* Ti5Si3 [P63/mcm, No. 193], Cr hopping between interstitial positions: r2SCAN meta-GGA (remark: not checked against measurements) transition-state solution energy of Cr, highest saddle, vs. elemental bulk Cr 2.94 eV
* Hf [P63/mmc, No. 194], Cr hopping between interstitial positions: r2SCAN meta-GGA (remark: not checked against measurements) transition-state solution energy of Cr, highest saddle, vs. elemental bulk Cr 3.12 eV
* TaN [P-62m, No. 189], Ag hopping between interstitial positions: optB86b-vdW on r2SCAN geometries (remark: not checked against measurements; may not be converged with the cell's size) transition-state solution energy of Ag, highest saddle, vs. elemental bulk Ag 12.65 eV